DFT results

| Formula | Space group | Case | Theory | Remark | Net magnetic moment [μB per atom] | lab value |
|---|---|---|---|---|---|---|
| Rh2Ni | P-3m1, #164 | - | WC | - | 0.17 | - |
| alpha-manganese monosulfide | Fm-3m, #225 | +2.4% equibiaxial strain in (001), other strain components zero | PBE | not the ground state | 2.33 | - |
| molysite (FeCl3) | R-3 | - | HSE06 | - | 0.00 | - |
| Sr2RuFeO6 | I4/mmm, #139 | - | PBE+U | - | 0.00 | - |
| Ca2MnVO6 | P4/mmm, #123 | - | PBEsol | - | 0.27 | - |
| Fe3NiSb4 | P2/m, #10 | - | PBEsol | doubtful | 0.20 | - |
| FeCoNi2 | Pmma, #51 | using the FePtNi2 cell parameters | PBEsol | - | 1.46 | - |
| CuFe7C2 | P4/mmm, #123 | -1.5% equibiaxial strain in (001) | PBEsol | - | 1.33 | - |
| FeMn2CGa | P4/mmm, #123 | - | TPSS | - | 0.91 | - |
| Mn3SnO | R-3m, #166 | using the Mn3SnC cell parameters | LDA | - | 0.00 | - |
| MoMn3Ge4 | R3, #146 | - | PBEsol | - | 0.76 | - |
| SrCaCo2O5 | Pmmm, #47 | - | WC | - | 0.55 | - |
| HfNbCrN3 | P3m1 | - | PBEsol | - | 0.37 | - |
| Mn4Co4CN | P4/mmm, #123 | at 1.5 GPa | HSE03 | - | 2.07 | - |
| Co3NiFe4 | Im-3m | -3% uniaxial strain along [001] | PBE | - | 2.11 | - |
| L10 MnPd | P4/mmm, #123 | applied [100]–[001] shear of +3% | PBEsol | - | 0.00 | - |
| CsCl-type FeCo | - | - | PBE | - | 2.27 | saturation moment per atom = 2.35 μB (CuZn type, 0 K, ordered state) |
| MnFePtNi | Pmmm, #47 | uniaxial strain ε = +3% along [100] | TPSS | - | 1.80 | - |
| TiVO4 | Pmn21, #31 | - | HSE03 | - | 0.17 | - |
| CaFe2As2O8 | P1 | - | PBE+U | - | 0.61 | - |
| Ta3Mn3Al2 | R3m, #160 | - | rSCAN | - | 0.80 | - |
| MnNiTe2 | R-3m | - | PBE | doubtful | 0.81 | - |
| Zr2Ni2ZnGe | Amm2 | +1% uniaxial strain along [010] | PBE | - | 0.15 | - |
| L12 FePt3 | Pm-3m, #221 | - | vdW-DF-C09 | not the ground state | 1.05 | FePt3 (disordered fcc, Fm-3m): saturation moment per atom = 1 μB (disordered by cold working, low temperature) |